crystal; symmetry; system; experiment; method; remark; magnetic moment per atom [Bohr magnetons per atom]
LaTi₂In₃ intermetallic; P4/mmm; lattice fixed to that of LaSc₂In₃; -; r2SCAN meta-GGA; -; 0.3
half-Heusler ErPtSb; -; -; -; PBEsol+SOC; -; 0.9
MgTi2Pt2; Immm; -; -; HSE06 hybrid DFT; -; 0.3
FeCN2; R-3m; on the lattice of MnCN2; -; DFT (PBEsol); -; 0.0
Mg₂MnHgTe₄ (magnesium manganese mercury telluride); P3m1; -; -; TASK; not the ground state; 0.6
D03 Mn₃Ga; Fm3̄m; -; Mn3Ga (cubic D0_3, Fm-3m): saturation moment per atom 0.133 μB (film, 300 K, on V-buffered MgO, possible atomic disorder); WC; not the ground state; 1.5
Nb₃Co₂In₃ intermetallic; P6̄2m; -; -; PBEsol+SOC; -; 0.2
CaRuPb₂O₆ (calcium ruthenium lead oxide); R3̄; -; -; r2SCAN meta-GGA; -; 0.2
ScZrCoZn intermetallic; P4mm; [001], [100] shear strain component = +3%; -; WC; -; 0.1
CrFe₂Ni intermetallic; P4/mmm; at 2.5 GPa; -; LDA (VWN); doubtful: the run may have ended in a false, metastable or unconverged electronic or spin state; 0.0
MnAlF₅ (manganese aluminum fluoride); Immm; -; -; DFT (PBEsol); -; 0.7
Co₇Ga intermetallic; Fm3̄m; -; -; r2SCAN meta-GGA; -; 1.5